Computed values

When Ba1 O6 V1 W1 (No. 5) is calculated with r2SCAN+U, the dE_g/dP is -10.8 meV/GPa, the theoretical bandgap volume deformation potential α_V is 0.95 eV, the theoretical direct-gap volume deformation potential a_V is 0.79 eV, the d ln μ/d ln V of the magnetic moment μ is 0.22 and the inverse volume compressibility is 87.8 GPa.

When PdSe₂ (palladium diselenide) (No. 14) is calculated with r2SCAN+rVV10, the dE_g/dP is -115 meV/GPa, the theoretical bandgap volume deformation potential α_V is 3.59 eV, the theoretical direct-gap volume deformation potential a_V is 3.74 eV and the inverse volume compressibility is 31.3 GPa.

When B1 Cs3 S3 (No. 14) is calculated with r2SCAN+rVV10, the dE_g/dP is -21.6 meV/GPa, the theoretical bandgap volume deformation potential α_V is 0.35 eV, the theoretical direct-gap volume deformation potential a_V is 0.11 eV and the inverse volume compressibility is 16.3 GPa.

We ran r2SCAN meta-GGA on Ir1 O9 P3 (No. 9) and found that its dE_g/dP is 66.9 meV/GPa, its theoretical bandgap volume deformation potential α_V is -4.64 eV, its theoretical direct-gap volume deformation potential a_V is -3.06 eV and its inverse volume compressibility is 69.4 GPa.